Calculated properties

Formula & Space group & Case & Functional & Remark & Result \\
\hline
Rb2GeAs2 & #72 & Sb replacing As (Sb_As), site fraction 1/12 & PBEsol & doubtful: it relaxed to a cell whose proportions differ from the given one's by over 8% & substitutional energy 0.31 eV \\
Na2LiAu3 & P63/mmc & K substituting for Na, 1 in 12 & r²SCAN & - & a-axis length 5.574 angstrom; cell length c 8.709 angstrom; average distance from the dopant site to its 16 nearest neighbors 3.310 angstrom; per-atom volume change ΔV/V0 1.538 % \\
YInGeS4 & #4 & neutral In antisite on the Y site (In_Y), 28 atoms per supercell & r²SCAN & - & calculated widest DOS gap near the Fermi level EF 1.135 eV; calculated energy gap between occupied and unoccupied states 1.135 eV \\
CaAg6Ga4 & #187 & - & HSE06 & - & electronic DOS in a window of about ±0.4 eV centered on the Fermi energy 0.299 states/eV per atom \\
La2Cu4GeP3 & #115 & - & HSE06 & - & cell volume per atom 17.1 Å³ per atom \\
Mg3Rh2Cu & #123 & (101) facet, 11.9 Å slab & PBEsol+DMFT & - & largest persistent d-electron local moment in the paramagnet 0.129 μB; max. instantaneous d moment 1.042 μB; mass enhancement m*/m 1.142 \\
gadolinium niobate & #88 & (101) facet, 14.2 Å slab & PBEsol & - & magnetic moment per atom 1.17 μB per atom \\
KNa2P & Fm-3m & (110) surface, 12.7 Å film & HSE06 & - & electron affinity 2.32 eV \\
Ga2Al4N3As3 & #156 & Si replacing As (Si_As) (next to 1 Al and 3 Ga), site fraction 1/9 & HSE06 & - & electronic DOS in a window of about ±0.4 eV centered on the Fermi energy 0.079 states/eV per atom \\
Nb3PdS6 & #148 & - & HSE06 & doubtful: it includes the strain energy of another functional's geometry & E_f -1.01 eV per atom \\
Ta2Nb5 & #166 & - & r²SCAN & - & a-axis length 4.669 angstrom; cell length c 20.06 angstrom; ρ_calc 10.87 g/cm³; mean distance to the closest neighbouring atom 2.850 angstrom; shortest interatomic contact 2.840 angstrom \\
V2Ir3Zn & P4/mmm & Au substituting for Zn, 1 in 4 & PBEsol & - & substitutional energy 1.19 eV \\
CsAuTeSe2 & #15 & neutral missing Te atom (v_Te), 30 atoms per supercell & r²SCAN & - & calculated widest DOS gap near the Fermi level EF 1.174 eV; calculated energy gap between occupied and unoccupied states 1.174 eV \\
Rh3Ga & #221 & (111) facet, 8.8 Å slab & HSE06 & - & E_vac − EF 4.96 eV \\
ordered Cd0.2Hg0.6Zn0.2Se & #44 & (010) facet, 8.5 Å slab & HSE06 & - & calculated min. direct gap 1.585 eV \\
PdNi & - & (001) film, about 9 Å thick ({311} on the underlying cubic axes), with Pt for the outermost Pd & PBEsol & - & magnetic moment per atom 0.56 μB per atom \\